DFT results

Compound, Symmetry, Case, Functional, Computed band gap [eV], experiment
cubic Rh3 V1, Pm-3m, "+2.4% strain along the [001] axis, no transverse cell relaxation", DFT-PBE, 0.0, -
S1 Se3 Zr2, -, "2D slab, biaxial in-plane strain ε = +3%", PBE0@PBE, 2.4, -
orthorhombic tin monoxide (SnO), Pmn2_1, -, PBEsol+D3(BJ), 1.2, "SnO (P4/nmm): band gap 0.7 eV (indirect, approximate)"
monoclinic Al1 Ga2 In1 Sb4, Pm, -, PBE+D3(BJ), 0.0, -